formula & space group & system & functional & remark & result \\
\hline
VMn$_{5}$Ga$_{4}$ & P4/mmm & - & PBEsol & - & electronic DOS in a window of about ±0.2 eV centered on the Fermi energy 0.687 states/eV per atom; spin polarisation near the Fermi level -37.43 %; maximum site-projected spin moment 2.381 μB \\
TaCo$_{3}$ & P6$_{3}$/mmc & - & PBEsol & - & electronic DOS in a window of about ±0.2 eV centered on the Fermi energy 0.925 states/eV per atom \\
SrPtIn$_{4}$ (110) & Cmcm & film thickness 4.4 Å & HSE06 & - & electronic DOS in a window of about ±0.2 eV centered on the Fermi energy 0.578 states/eV per atom \\
NbWGe$_{2}$Si$_{2}$ (100) & C2/m & film thickness 4.1 Å & optB88-vdW & - & electronic DOS in a window of about ±0.2 eV centered on the Fermi energy 0.832 states/eV per atom \\
Mg$_{3}$Y$_{2}$Au$_{4}$ & - & slab model of the (10$\bar{1}$0) surface, ≈8-Å-thick layer with the outermost Au substituted by Cu, indices in the ordered crystal's lattice basis & HSE06 & - & electronic DOS in a window of about ±0.2 eV centered on the Fermi energy 0.393 states/eV per atom \\
BaMg$_{3}$Ga$_{2}$ (100) & C2/m & film thickness 7.7 Å & MS1 & - & electronic DOS in a window of about ±0.2 eV centered on the Fermi energy 0.567 states/eV per atom \\
AgCuNiSn (010) & P2$_{1}$/m & film thickness 8.6 Å & vdW-DF2 & - & electronic DOS in a window of about ±0.2 eV centered on the Fermi energy 0.448 states/eV per atom \\
BaRu$_{2}$Ge$_{2}$ (010) & Fddd & film thickness 15.7 Å & PBEsol & - & electronic DOS in a window of about ±0.2 eV centered on the Fermi energy 0.585 states/eV per atom \\
SrAuIn (100) & Pnma & film thickness 7.7 Å & PBEsol & - & electronic DOS in a window of about ±0.2 eV centered on the Fermi energy 0.625 states/eV per atom \\
HfTi$_{2}$C$_{2}$ & R$\bar{3}$m & - & HSE06 & - & electronic DOS in a window of about ±0.2 eV centered on the Fermi energy 0.446 states/eV per atom \\
orthorhombic MnCoGe (001) & - & film thickness 14.0 Å & r2SCAN & - & electronic DOS in a window of about ±0.2 eV centered on the Fermi energy 0.389 states/eV per atom; spin polarisation near the Fermi level 7.59 %; maximum site-projected spin moment 3.787 μB \\
VRuNiGa & I-4m2 & (100) surface, 7.6 Å film & PBEsol & - & electronic DOS in a window of about ±0.2 eV centered on the Fermi energy 0.861 states/eV per atom \\
AuAsTe & - & slab model of the (010) surface, ≈8-Å-thick layer with the outermost As substituted by P, indices in the ordered crystal's lattice basis & HSE03 & - & electronic DOS in a window of about ±0.2 eV centered on the Fermi energy 0.295 states/eV per atom \\
Bi$_{2}$SbGaTe$_{6}$ & Pm & - & rVV10 & - & electronic DOS in a window of about ±0.2 eV centered on the Fermi energy 0.182 states/eV per atom \\
Li$_{2}$PtAl (110) & F$\bar{4}$3m & film thickness 8.5 Å & PBEsol & - & electronic DOS in a window of about ±0.2 eV centered on the Fermi energy 0.352 states/eV per atom \\
Ni5CuAl4 & P4/mmm & (110) surface, 8.1 Å film & r2SCAN & doubtful & electronic DOS in a window of about ±0.2 eV centered on the Fermi energy 0.512 states/eV per atom \\
ordered Hf$_{0.8}$Zr$_{0.2}$S$_{0.2}$Te$_{1.8}$ & Cm & two-dimensional (2D) nanosheet, 2 ML & LDA & - & electronic DOS in a window of about ±0.2 eV centered on the Fermi energy 0.210 states/eV per atom \\
TiCu$_{3}$O$_{4}$ (010) & Cm & film thickness 7.3 Å & PBEsol & - & electronic DOS in a window of about ±0.2 eV centered on the Fermi energy 0.558 states/eV per atom \\
NbNi$_{2}$Al (110) & P4/mmm & film thickness 17.6 Å & HSE06 & - & electronic DOS in a window of about ±0.2 eV centered on the Fermi energy 0.488 states/eV per atom \\
Sc$_{5}$ZrP$_{6}$ (010) & C2/m & film thickness 5.6 Å & PBEsol & - & electronic DOS in a window of about ±0.2 eV centered on the Fermi energy 0.476 states/eV per atom \\
Au$_{5}$Ag$_{4}$In$_{2}$ (010) & Pbam & film thickness 9.3 Å & PBEsol & doubtful & electronic DOS in a window of about ±0.2 eV centered on the Fermi energy 0.279 states/eV per atom \\
AuAg$_{2}$ (100) & Immm & film thickness 10.0 Å & r2SCAN & doubtful & electronic DOS in a window of about ±0.2 eV centered on the Fermi energy 0.218 states/eV per atom \\
NbRh$_{8}$ (001) & I4/mmm & film thickness 3.8 Å & r2SCAN+rVV10 & - & electronic DOS in a window of about ±0.2 eV centered on the Fermi energy 1.877 states/eV per atom \\
RuCoNi$_{2}$ & R$\bar{3}$m & - & PBEsol+SOC & - & electronic DOS in a window of about ±0.2 eV centered on the Fermi energy 1.366 states/eV per atom; maximum site-projected spin moment 1.666 μB; max. abs. orbital moment on a single atom 0.084 μB \\